C4H7ClN2Na2O4S (Imma, #74) by r2SCAN+rVV10 shifted to the HSE06 gap -> refractive index n (λ → ∞) 1.74, electronic dielectric constant 3.01, n(589 nm) 1.79, static electronic birefringence 0.336, Δn(589 nm) 0.400, reciprocal dispersive power 18
AgTeSe (P1) by r2SCAN+rVV10 shifted to the HSE06 gap -> refractive index n (λ → ∞) 3.37, electronic dielectric constant 11.3, n(589 nm) 4.07, static electronic birefringence 0.784, Δn(589 nm) 1.638, direct absorption edge (α = 1 μm⁻¹) 0.93 eV
CuI3Tl2 (Pnnm, #58) by r2SCAN+rVV10 shifted to the HSE06 gap -> refractive index n (λ → ∞) 2.46, electronic dielectric constant 6.07, n(589 nm) 2.63, static electronic birefringence 0.053, Δn(589 nm) 0.073, direct absorption edge (α = 1 μm⁻¹) 3.18 eV
CdCrInO4 (Imma, #74) by r2SCAN+U shifted to the HSE06 gap -> refractive index n (λ → ∞) 2.04, electronic dielectric constant 4.16, n(589 nm) 2.10, static electronic birefringence 0.015, Δn(589 nm) 0.022, reciprocal dispersive power 23